| compound | system | method | remark | result |
|---|---|---|---|---|
| crystalline SiO$_2$ in the α-cristobalite form, (101) face, with 4.9 F atoms/nm² | ligand transfer F* + AlH(CH3)2 → H* + AlF(CH3)2, which hands H to a top Si atom (originally bonded to 3 O and 1 F), surface unit cell of 1.63 nm² | transition-state theory on rev-vdW-DF2//r2SCAN+rVV10 | r2SCAN+rVV10 missed its lab check on barriers; a higher saddle may lie on the way | log10(rate/s⁻¹) per free site, from the gas at 1 Torr and 150 °C 2.9; log10(rate/s⁻¹) per free site, from the gas at 1 Torr and 250 °C 2.5; log10(rate/s⁻¹) per free site, from the gas at 1 Torr and 350 °C 2.3; lg(k/s⁻¹) at 150 °C, reactant already adsorbed 10.1; lg(k/s⁻¹) at 250 °C, reactant already adsorbed 10.5; lg(k/s⁻¹) at 350 °C, reactant already adsorbed 10.8 |
| Ge(110) with a full layer of H, one on each top Ge atom | etch step Cl2(g) → Cl (on a further H) + Cl (on the site's own Ge and its neighbour Ge), with the surface's Ge-Ge (the named bond) and Ge-Ge and Ge-H parted, which frees HCl (the first reaction of Cl2 near the Ge-Ge back bond of (*Ge)(*GeH)GeCl2; once the site has reacted with 1 HCl), surface unit cell of 1.36 nm² | transition-state theory on HSE06-D3(BJ)//r2SCAN+rVV10 | r2SCAN+rVV10 missed its lab check on barriers; a lower path may exist; another bond may react more easily | log10(rate/s⁻¹) per free site, from the gas at 1 Torr and 25 °C -0.7; log10(rate/s⁻¹) per free site, from the gas at 1 Torr and 250 °C 0.8; log10(rate/s⁻¹) per free site, from the gas at 1 Torr and 600 °C 1.7; lg(k/s⁻¹) at 25 °C, reactant already adsorbed 4.9; lg(k/s⁻¹) at 250 °C, reactant already adsorbed 8.1; lg(k/s⁻¹) at 600 °C, reactant already adsorbed 9.8 |